Calculations on ZnMn2Ti2O8 (Cmce, No. 64) with PBE+U yield a maximum spin magnetic moment on a single atom of 3.860 Bohr magnetons.
Calculations on an atomically thin sheet of GeCrTe3 with LDA yield an EA of 4.9 eV.